First-principles data

AuNiAg2 in P4/mmm, #123 (at 6 GPa) was studied in EAM (force field), where its atomic volume equals 15 Å³ per atom.
AgCuBr6 in R-3 was studied in r²SCAN, where its atomic volume equals 27 Å³ per atom.
Within SevenNet-l3i5+D3(BJ) (machine-learned potential), CCl3F3Ge in C2/m (+3% uniaxial strain along [100]) is found to have an atomic volume of 22 Å³ per atom.
GaCuPtSc in F-43m, #216 was studied in vdW-DF3-opt1, where its atomic volume equals 15 Å³ per atom.
Sr2Ni3Ag4 in Fmmm was studied in MACE-MPA-0 (machine-learned potential), where its atomic volume equals 19 Å³ per atom.
Au3Cu5Co2Fe2 in Cm, #8 (-0.5% biaxial strain in the (001) plane) was studied in EAM (force field), where its atomic volume equals 13 Å³ per atom.
Within GGA-PBEsol, AgYSe2 in P-421m, #113 is found to have an atomic volume of 23 Å³ per atom.
AgSb2Br12 in P-1, #2 was studied in r2SCAN+D3(BJ), where its atomic volume equals 31 Å³ per atom.